Task: estimate the Boltzmann equation in PET-MAD, on a structure that the potential relaxed and DFT didn't result for ordered Mg3As1.5P0.5 in P-3m1 (temperature: 300).
Answer: relative coherence contribution to the lattice thermal conductivity at 300 K (BTE, machine-learned potential) 21.08 %, proportion of heat-carrying phonon scattering due to 4-phonon interactions at 300 K (Peierls-Boltzmann equation, machine-learning force field) 13.2 %, Λ at κ_cum/κL = 0.5 (MLP-based phonon BTE, 300 K) 18.7 nm, κph(300 K) along a from Boltzmann transport with a machine-learned force field 1.69 W m⁻¹ K⁻¹, κ_lat along the b axis at 300 K from the phonon Boltzmann equation with a machine-learned potential 1.69 W m⁻¹ K⁻¹ and c-axis κ_lat at 300 K from Boltzmann transport with a machine-learned force field 1.78 W m⁻¹ K⁻¹

Q: What does r2SCAN meta-GGA give for CaPt2AuB in P4mm?
A: The formation energy is -0.7 eV per atom.

Q: What does r2SCAN+U give for Ca2AgNi2(AsO4)3 in C2/c?
A: The largest site-resolved magnetic moment is 1.73 Bohr magnetons, the net magnetization is 0.00 T and the energy of the lowest non-ferromagnetic order relative to the ferromagnetic state is -3 meV per magnetic atom.

Q: What does r2SCAN meta-GGA give for RbSbSiO5 in Pna21?
A: The ρ is 4.52 g/cm^3, the E_hull (compound itself excluded from the hull) is -59 meV atom⁻¹ and the cohesion energy is 5.06 eV per atom.

Task: estimate the r2SCAN meta-GGA result for the Zr6Os2Ir (109) surface in I4/mmm.
Answer: surface energy σ 1.8 J/m2

Task: estimate the HSE06 with spin-orbit coupling where it matters, averaged at 300 K result for rhombohedral germanium selenide.
Answer: average hole effective mass (HSE06) 0.25 mₑ

Q: What does r2SCAN meta-GGA give for Mn2TaAl in Fm-3m?
A: The volume is 15 A^3/atom.

Q: What does perturbation theory (r2SCAN) give for CaZn2As2 in P-3m1 (temperature: 600, bands: hse06, carriers: electrons, doping: 19)?
A: The optical dielectric constant (AMSET input) is 10.8.

Task: estimate the HSE06 hybrid DFT result for wurtzite aluminum antimonide.
Answer: formation energy -0.3 eV per atom
Experiment gives AlSb (F-43m) a formation enthalpy of -12.034 kcal/mol (298 K).

Task: estimate the Ziman's formula (on r2SCAN's electron-phonon coupling, with PBEsol's spin-orbit correction) result for CaIrSi in Pnma (spin-orbit: if heavy).
Answer: (1/ρ)(dρ/dT) of the phonon-limited resistivity at 300 K in r2SCAN with any SOC correction 0.373 % per K

Task: estimate the r2SCAN meta-GGA result for Mo3O3N in P63/m.
Answer: net magnetic moment μ 0.0 μ_B/atom

Task: estimate the anisotropic Eliashberg theory in r2SCAN result for Sc3BC3 in Cmcm (spin-orbit: if heavy).
Answer: anisotropic Eliashberg Tc with the r2SCAN functional (incl. SOC correction, if any) 0.0 K